[r²SCAN+rVV10 with HSE06 band edges] trigonal Te [P3121], I on Te's site (remark: further charges may be stable): (1+/0) CTL above the VBM = 0.60 eV, (1+/0) CTL below the CBM = 0.00 eV
[r²SCAN+rVV10 with HSE06 band edges] ordered CdTe0.5Se0.5 [P-4m2, tetragonal], selenium-site vacancy (V_Se) (remark: further charges may be stable): (2+/0) CTL above the VBM = 0.83 eV, (2+/0) CTL below the CBM = 0.52 eV
[HSE] ordered CdSe0.25S0.75 [R3m, rhombohedral], interstitial sulfur (S_i): (2+/1+) CTL above the VBM = 0.21 eV, (2+/1+) CTL below the CBM = 1.50 eV, (1+/0) CTL above the VBM = 0.23 eV, (1+/0) CTL below the CBM = 1.48 eV
[HSE] B2AsP [P-4m2, tetragonal], oxygen substitutional on arsenic (O_As): (1+/0) CTL above the VBM = 0.47 eV, (1+/0) CTL below the CBM = 1.33 eV, (0/1-) CTL above the VBM = 1.35 eV, (0/1-) CTL below the CBM = 0.46 eV
[HSE] Ca3SiO [Imma, orthorhombic], silicon antisite on the oxygen site (Si_O): (1-/2-) CTL above the VBM = 0.48 eV, (1-/2-) CTL below the CBM = 0.11 eV
[HSE] 2H-YCuO2 [P63/mmc], O vacancy: (2+/1+) CTL above the VBM = 0.87 eV, (2+/1+) CTL below the CBM = 3.08 eV, (1+/0) CTL above the VBM = 1.22 eV, (1+/0) CTL below the CBM = 2.73 eV
[r²SCAN] 2H-molybdenum(IV) sulfide, defect pair of a nitrogen substitutional on sulfur and a molybdenum-site vacancy (N_S–V_Mo) (remark: N_S–v_Mo(-1) can rearrange into a lower defect; the host may rearrange around N_S–v_Mo(-2); N_S–v_Mo can rearrange into a lower defect): (1-/2-) CTL above the VBM = 0.39 eV
[r²SCAN with HSE06 band edges] rutile stannic oxide [P4_2/mnm, tetragonal], magnesium substitutional on tin (Mg_Sn): (1-/2-) CTL above the VBM = 1.54 eV, (1-/2-) CTL below the CBM = 1.29 eV
[DD-RSH-CAM] calcium peroxide (CaO2) [C2/c, monoclinic], fluorine substitutional on oxygen (F_O): (1+/0) CTL above the VBM = 2.10 eV, (1+/0) CTL below the CBM = 5.47 eV, (0/1-) CTL above the VBM = 3.28 eV, (0/1-) CTL below the CBM = 4.29 eV
[r²SCAN] alpha-aluminium oxide [R-3c, rhombohedral], defect pair of a carbon substitutional on aluminum and a silicon substitutional on aluminum (C_Al–Si_Al) (remark: C_Al–Si_Al(-2) has rearranged away from the named sites; the host may rearrange around C_Al–Si_Al(-2); C_Al–Si_Al(-3) has rearranged away from the named sites; the host may rearrange around C_Al–Si_Al(-3)): (2-/3-) CTL above the VBM = 5.27 eV
[r²SCAN] hafnium dioxide (HfO2) [Pca2_1, orthorhombic], aluminum substitutional on hafnium (Al_Hf) (remark: the host may rearrange around Al_Hf(+1)): (1+/0) CTL above the VBM = -0.15 eV
[DD-RSH-CAM] octalithium plumbate (Li8PbO6) [R-3, rhombohedral], lithium antisite on the lead site (Li_Pb): (2-/3-) CTL above the VBM = 3.35 eV, (2-/3-) CTL below the CBM = 2.51 eV
[r²SCAN with HSE06 band edges] stannite-type copper zinc tin sulfide, tin antisite on the zinc site (Sn_Zn) (remark: further charges may be stable): (2+/1+) CTL above the VBM = 0.54 eV, (2+/1+) CTL below the CBM = 0.62 eV, (1+/0) CTL above the VBM = 0.80 eV, (1+/0) CTL below the CBM = 0.36 eV
[HSE] BeSiAsP [Cc], Li on Be's site: (0/1-) CTL above the VBM = 0.05 eV, (0/1-) CTL below the CBM = 1.66 eV
[r²SCAN with HSE06 band edges] ScIn(BO3)2 [R-3], O vacancy: (2+/0) CTL above the VBM = 2.98 eV, (2+/0) CTL below the CBM = 3.00 eV, (0/1-) CTL above the VBM = 5.29 eV, (0/1-) CTL below the CBM = 0.69 eV, (1-/2-) CTL above the VBM = 5.43 eV, (1-/2-) CTL below the CBM = 0.54 eV
[r²SCAN+rVV10 with HSE06 band edges] tin(IV) iodate (Sn(IO3)4) [P-1, triclinic], chromium substitutional on tin (Cr_Sn): (2+/1+) CTL above the VBM = 0.64 eV, (2+/1+) CTL below the CBM = 3.57 eV, (1+/0) CTL above the VBM = 1.12 eV, (1+/0) CTL below the CBM = 3.08 eV, (0/1-) CTL above the VBM = 1.62 eV, (0/1-) CTL below the CBM = 2.59 eV
[r²SCAN with HSE06 band edges] ZrCuSiAs-type LaZnAsO [P4/nmm], C on As's site (remark: further charges may be stable): (0/1-) CTL above the VBM = 0.29 eV, (0/1-) CTL below the CBM = 1.02 eV
[HSE] ordered Mg0.25Hg0.25Zn0.5S [I-42m, tetragonal], lanthanum substitutional on mercury (La_Hg): (1+/0) CTL above the VBM = 2.65 eV, (1+/0) CTL below the CBM = 0.03 eV
[r²SCAN with HSE06 band edges] magnesium orthosilicate (Mg2SiO4) [Cmc2_1, orthorhombic], interstitial oxygen (O_i): (2+/0) CTL above the VBM = 1.18 eV, (2+/0) CTL below the CBM = 5.56 eV, (0/1-) CTL above the VBM = 2.44 eV, (0/1-) CTL below the CBM = 4.31 eV, (1-/2-) CTL above the VBM = 3.87 eV, (1-/2-) CTL below the CBM = 2.88 eV
[r²SCAN with HSE06 band edges] Mg6TiO8 (magnesium titanium oxide) [Fm-3m, cubic], magnesium-site vacancy (V_Mg): (1-/2-) CTL above the VBM = 1.85 eV, (1-/2-) CTL below the CBM = 3.62 eV
[r²SCAN+rVV10 with HSE06 band edges] calcium selenogallate (CaGa2Se4) [I422, tetragonal], gadolinium substitutional on calcium (Gd_Ca) (remark: further charges may be stable; 4f levels left out): (1+/1-) CTL above the VBM = 2.54 eV, (1+/1-) CTL below the CBM = 0.09 eV
[DD-RSH-CAM] zircon-type scandium orthophosphate [I4_1/amd, tetragonal], carbon substitutional on oxygen (C_O) (remark: further charges may be stable): (0/1-) CTL above the VBM = 5.08 eV, (0/1-) CTL below the CBM = 3.79 eV, (1-/2-) CTL above the VBM = 6.22 eV, (1-/2-) CTL below the CBM = 2.66 eV
[HSE] Bi2O2(SO4) [C2/c, monoclinic], oxygen-site vacancy (V_O), crystallographic site 8f, atomic coordinates (0.25, 0.47, 0.62) (remark: further charges may be stable): (2+/0) CTL above the VBM = 2.50 eV, (2+/0) CTL below the CBM = 1.53 eV
[PBE0] IGZO (InGaZnO4) [P2/m, monoclinic], defect pair of a gallium antisite on the zinc site and an oxygen-site vacancy (Ga_Zn–V_O), alloy in an ordered configuration: (3+/1+) CTL above the VBM = 2.57 eV